When an In atom (neighbours O at 2.12, 2.12, 2.27, 2.40 and 2.46 Å; H at 1.75 Å; nearest metal In at 3.23 Å; 1.75 Å from the defect) at an O vacancy holding one H (charge -1; as H on metal; the missing O was bonded to 2 In and 1 Ga; nearest metals Ga at 1.5 Å, In at 1.8 Å, In at 2.3 Å, Zn at 3.1 Å and Zn at 3.2 Å) in a-InGaZnO₄ model prepared by cooling at 3 K/ps is calculated with HSE06 ΔSCF on r2SCAN geometries (remark: not checked against measurements; a learned potential made the glass; it may ionize in a larger cell; metals trap two of the electrons, and in HSE06 such forms are almost never as stable as charge +1; without the cell's charged background, about 0.2 eV higher per unit of positive charge), the ΔBE(In 3d) relative to the In mean in the defect-free film is -0.60 eV.

When the aqueous cleavage of the Si-O bond of SiF3-OAs(OH)2 (a cluster model of arsenic-doped oxide) by HF with H3O⁺ (associative mechanism, 3 additional explicit waters, preformed etchant complex at 1 mol/L) is calculated with PBE0-D3(BJ)/SMD//B3LYP-D4 (remark: this method missed its lab check), the Gibbs free energy of activation ΔG‡ at 25 °C for the greatest climb from the reactants or any previously reached minimum is 33.3 kJ/mol and the base-10 logarithm of the per-bond Eyring rate in s⁻¹ at 25 °C and a pre-associated etchant concentration of 1 mol L⁻¹ is 7.0.

When a Zn atom (bonded to 4 O; 2.74 Å from the defect) at interstitial H (charge -1; as a hydroxyl; nearest metals In at 2.6 Å, In at 2.6 Å, Zn at 2.7 Å, In at 2.7 Å and Zn at 2.7 Å) in amorphous In-Zn-O with In:Zn = 1:1 is calculated with HSE06 on r2SCAN geometries (remark: such values missed their lab check; a learned potential made the glass; the structure isn't a minimum in HSE06; it may ionize in a larger cell; metals trap two of the electrons, and in HSE06 such forms are almost never as stable as charge +1; includes a lasting rearrangement of the glass), the ⁶⁷Zn quadrupole coupling constant (C_Q) is 19.2 MHz.

When an O atom (neighbours Ga at 1.84 Å (which has 4 O), In at 2.20 Å (6 O), In at 2.32 Å (6 O), In at 2.40 Å (5 O)) in a-In–Ga–Zn–O with cation ratio In:Ga:Zn = 2:2:1 (quenched structure 3, no defects, broadening of 1 eV, energy axis shifted so the ZnO peak matches experiment) is calculated with LAK with a full core hole on r2SCAN geometries (remark: not checked against measurements; a learned potential made the glass), the O K-edge σ_abs at peak 1 of 3 is 1.07 Mb, the O K-edge absorption cross section at the 2nd of 3 peaks is 0.99 Mb and the O K-edge absorption cross section at the 3rd of 3 peaks is 0.31 Mb.

We ran r2SCAN+rVV10//rev-vdW-DF2 on Ta(CH₃O)₂(ads) on nitrogen-terminated ε-TaN(101̄1) (remark: the same calculation in rev-vdW-DF2 missed its lab check) and found that its energy of formation from Ta(s), CH₄(g), H₂O(g) and H₂(g) is -1.18 eV.

We ran transition-state theory on HSE06-D3(BJ)//r2SCAN+rVV10 with a ωB97M-V cluster correction on the etch step (*O)2SiF2 + HF(g) → (*O)SiF3 + *OH (HF breaking the Si-O back bond) on amorphous SiO₂ with a surface F coverage of 4.1 nm⁻² (central Si with r(Si–F) = 1.56, 1.58 Å and r(Si–O) = 1.60, 1.61 Å before reaction, scissile bond 1.61 Å, A_cell = 1.45 nm²) (remark: r2SCAN+rVV10 missed its lab check on barriers; one patch of a glass that a learned potential made; one site of one small amorphous model; the surface is metastable, as it has a lower form) and found that its log base 10 of the number of barrier crossings per second per open site from the gas at 25 °C and 1 Torr is -11.7, its log base 10 of the number of barrier crossings per second per open site from the gas at 250 °C and 1 Torr is -5.7, its log base 10 of the number of barrier crossings per second per open site from the gas at 600 °C and 1 Torr is -2.5, its log10(k/s⁻¹) for barrier crossing from the adsorbed state at 25 °C is -5.2 and its log10(k/s⁻¹) for barrier crossing from the adsorbed state at 250 °C is 2.1.

We ran rev-vdW-DF2 on the splitting of surface-bound HCHO into surface-bound HCO and one hydrogen adatom on iridium (111) precovered with methylcyclopentadienyl at an areal density of 1.9 nm⁻² (slab area 1.61 × 10⁻¹⁴ cm² per cell) (remark: this method missed its lab check on clean surfaces' barriers; the saddle is mainly another motion than the bond's breaking; the clean surface's cell may differ in width; the clean surface's value is doubtful) and found that its ΔEa,app (covered − clean), with gas-phase reference states is 0.04 eV.

When *CH₂NH₂ → *CH₂ + *NH₂ on the Si-terminated (112) facet of tetragonal-phase MoSi₂ is calculated with harmonic transition-state theory on RPBE//rev-vdW-DF2, the log10 kf(200 °C) in s⁻¹ is 1.9, the log10 kf(300 °C) in s⁻¹ is 3.9, the log10 kf(400 °C) in s⁻¹ is 5.3 and the log10 of the reverse rate constant in s⁻¹ at 300 °C, per site at unit coverages is -4.5.

When In₈IrLa₂ (P4/mmm) (r2SCAN-optimized geometry) is calculated with HSE06 + Boltzmann transport with a constant mean free path (remark: not checked against measurements), the transverse ordinary magnetoresistance Δρ/ρ0 (three-axis mean, B × mean free path = 100 T·nm) is 3.2 %, the transverse ordinary magnetoresistance Δρ/ρ0 (three-axis mean, B × mean free path = 1000 T·nm) is 66 %, the longitudinal orbital MR ratio [ρ(B) − ρ(0)]/ρ(0) at Bℓ = 100 T nm, three-axis mean is 1.6 % and the longitudinal orbital MR ratio [ρ(B) − ρ(0)]/ρ(0) at Bℓ = 1000 T nm, three-axis mean is 22 %.

When aqueous H₂O₂/H₃O⁺ oxidation of the Si-Ge bond in the SiGe model cluster Si(GeH₃)(OH)₂-GeH₃ (3 extra explicit H2O, preassociated etchant at 1 mol/L, multistep oxidation) is calculated with ωB97M-V/SMD//B3LYP-D4 (remark: this method missed its lab check; the change with temperature is unreliable; ωB97M-V's barriers for Ge and SiGe are far above those from measured etch rates), the Gibbs free energy of activation ΔG‡ at 80 °C for the greatest climb from the reactants or any previously reached minimum is 90.9 kJ/mol and the base-10 logarithm of the per-bond Eyring rate in s⁻¹ at 80 °C and a pre-associated etchant concentration of 1 mol L⁻¹ is -0.6.

When the reaction O-H* + HfCp(NMe2)3 → O-Hf(C5H5)(NMe2)2* + HNMe2 (HfCp(NMe2)3 = (cyclopentadienyl)tris(dimethylamido)hafnium) at a full inhibitor layer of 2,2,6,6-tetramethyl-3,5-heptanedione (enol) (bound by Hthd + OH* → C11H19O2* + H2O; 1.7 per nm²), less one molecule per cell, on amorphous HfO₂ with 6.7×10¹⁴ OH/cm² (1.19 nm² supercell, gas pressure 10 Pa) is calculated with transition-state theory on rev-vdW-DF2//r2SCAN+rVV10 (remark: not checked against measurements; one patch of a glass that a learned potential made; with estimated vibrations), the Arrhenius activation energy at 250 °C, relative to the adsorbed state is 0.32 eV, the log10[k(250 °C)/s⁻¹] for the adsorbed precursor state reacting is 7.9, the log10 of the reverse rate constant in s⁻¹ at 250 °C is 10.6 and the log10 of the reaction probability at 250 °C is -3.6.

We ran ωB97M-V//ωB97X-D3(BJ) on gaseous Ti(OEt)3 (name: triethoxotitanium) and found that its weight of Ti-centered 3d orbitals in the vertical-ionization hole orbital is 76 %, its weight of Ti-centered 4s orbitals in the vertical-ionization hole orbital is 17 %, its fraction of the vertically ionized orbital outside the occupied free-atom shells is 5 % and its root-mean-square radius of the orbital emptied on vertical ionisation is 1.2 angstrom.

We ran ωB97X-D3(BJ) on the reactant complex of the gas-phase ligand exchange RuF5 + SiH2Cl2 → RuClF4 + SiH2ClF (quartet) and found that its Ru–F separation for the bond that undergoes scission in the reaction is 1.86 angstrom, its bond order (Mayer) of the Ru–F bond broken on going from reactants to products is 0.76, its Si–Cl separation for the bond that undergoes scission in the reaction is 2.13 angstrom, its bond order (Mayer) of the Si–Cl bond broken on going from reactants to products is 0.87, its d(Ru–Cl) for the bond formed by the reaction is 2.48 angstrom and its MBO(Ru–Cl) for the bond formed during the reaction is 0.55.

We ran rev-vdW-DF2 on CHNH₂* → NH₂* + CH* on Si-terminated Mo₃Si(110) (remark: not checked against measurements) and found that its ΔE_rxn (species adsorbed separately) is -0.39 eV.

When the first transition state in the aqueous cleavage of the Si-O bond of Si(OSiH3)3-OH (a cluster model of SiO2) by HF2⁻ with NH4⁺ (3 further explicit waters, etchant at 1 mol/L, its parts already together, associative path; at this point: Si-F forms) is calculated with ωB97M-V/SMD//B3LYP-D4, the Wiberg bond index of the Si–O bond to the leaving group is 0.73, the IAO-derived charge of the silicon center is 1.90 e, the intrinsic atomic orbital (IAO) charge of the departing oxygen is -0.87 e and the Wiberg index of the developing Si···F bond is 0.19.

We ran transition-state theory on r2SCAN+rVV10 on the reaction Ru(EtCp)2 → C14H17Ru* + H* (by C-H scission; Ru(EtCp)2 = bis(ethylcyclopentadienyl)ruthenium) at a full inhibitor layer of trichloro(propyl)silane (bound by Si(nPr)Cl3 → SiC3H7Cl2* + Cl*; 2.0 per nm²), less one molecule per cell, on Cu(111) (clean surface) (1.48 nm² supercell, gas pressure 10 Pa) (remark: not checked against measurements; an unconfirmed saddle; assumes that the H is carried off; the inhibitors move aside, over an unknown barrier; with estimated vibrations) and found that its log10 of the net turnover frequency in s⁻¹ at 150 °C, neglecting competing reactions is 0.6, its log10 of the net turnover frequency in s⁻¹ at 250 °C, neglecting competing reactions is 0.5 and its log10 of the net turnover frequency in s⁻¹ at 350 °C, neglecting competing reactions is 0.4.

We ran RPBE on PPd₅Zn (P4/mmm) (remark: not checked against measurements) and found that its specific Sharvin conductance, (001) plane is 0.523 ×10¹⁵ S/m², its specific Sharvin conductance, (100) plane is 0.408 ×10¹⁵ S/m², its specific Sharvin conductance, (110) plane is 0.449 ×10¹⁵ S/m², its specific Sharvin conductance, (101) plane is 0.469 ×10¹⁵ S/m², its specific Sharvin conductance, (111) plane is 0.471 ×10¹⁵ S/m² and its average Sharvin conductance per unit area over all plane orientations is 0.476 ×10¹⁵ S/m².

We ran RPBE on rescaled PBEsol geometries on the close-packed ledge of type A, with a fourfold microfacet, on (111)-oriented surfaces of NiSi₂ (fluorite structure, unreconstructed, full Si-Ni-Si trilayer termination, single-layer step on vicinal (113), terrace width 5.5 Å, second most stable edge in PBEsol at midpoint chemical potentials, lowest-coordinated edge atom 5-fold Si, 1 excess Si per period relative to bulk and terraces) (remark: such dipoles came out smaller than the few measured ones) and found that its step dipole moment per repeat unit (positive when it reduces the work function) is -0.108 D.

We ran DFT (r2SCAN) on an O atom (bonded to 2 Ga and 1 Zn; to 3 Ga and 1 Zn without the defect; 3.81 Å from the defect) at an O vacancy holding two H (charge +2; as one H on metal and a hydroxyl; the missing O was bonded to 1 Ga and 3 Zn; nearest metals Zn at 1.8 Å, Zn at 1.9 Å, Zn at 2.1 Å, Ga at 2.4 Å and In at 3.4 Å) in a-In–Ga–Zn–O with cation ratio In:Ga:Zn = 1:2:1 (remark: such values missed their lab check; a learned potential made the glass) and found that its ¹⁷O C_Q is -3.42 MHz and its η (EFG) is 0.78.

We ran r2SCAN+rVV10 on the reaction C3H9Si* + H2O → C3H10OSi + H* at a full inhibitor layer of (dimethylamino)trimethylsilane (bound by SiMe3(NMe2) + H* → SiC3H9* + C2H7N; 3.9 per nm²) on amorphous Ta₂O₅ with 4.7×10¹⁴ OH/cm² (1.27 nm² of surface per supercell) (remark: one patch of a glass that a learned potential made; the slab has a lower form) and found that its Bader atomic charge of the Si atom taking part in the reaction, at the transition state is 3.02 e and its Bader atomic charge of the H atom taking part in the reaction, at the transition state is 0.66 e.

We ran DFT (PBEsol) on a stack of monoclinic HfO2(010) between Mo(110) electrodes (remark: one small model of the interface) and found that its Bader charge transfer to the electrode per interface area, in electrons gained is -1.91 per nm².

When a top Zr atom (originally bonded to 6 F) carrying 3 acac (the surface has 3 F fewer) on β-ZrF4(100) (1.54 nm² cell) is calculated with r2SCAN+rVV10 (remark: a state may be metastable; crowded by its periodic images), the Bader atomic charge of Zr is 2.90 e, the total ligand charge by Bader partitioning is -1.76 e, the Zr atom outward displacement is 0.12 angstrom, the shortest bond distance from the Zr atom to the surface is 2.11 angstrom and the residual coordination number of the Zr atom to the surface is 5.

When the reaction RuCp2 → C10H9Ru* + H* (by C-H scission; RuCp2 = bis(cyclopentadienyl)ruthenium) at a full inhibitor layer of aniline (bound by aniline → C6H6N* + ½ H2; 1.9 per nm²), less one molecule per cell, on Ru(0001) (clean surface) (1.57 nm² supercell, gas pressure 10 Pa) is calculated with transition-state theory on r2SCAN+rVV10 (remark: not checked against measurements; assumes that the H is carried off; with estimated vibrations), the log10 of the net turnover frequency in s⁻¹ at 150 °C, neglecting competing reactions is 3.6, the log10 of the net turnover frequency in s⁻¹ at 250 °C, neglecting competing reactions is 4.2 and the log10 of the net turnover frequency in s⁻¹ at 350 °C, neglecting competing reactions is 4.1.

When the reactant complex of the gas-phase reaction Al(CH3CH(CH3)O)(CH3)2 + SiH3NHSiH3 → Al(CH3CH(CH3)O)(N(SiH3)2)(CH3) + CH4 (singlet; second reactant: a molecular model of an imide bridge; surface modeled: silicon nitride) is calculated with PBE0-D3(BJ)//ωB97X-D3(BJ) (remark: not checked against measurements), the enthalpy relative to the separated reactants at 298 K is -83.0 kJ/mol.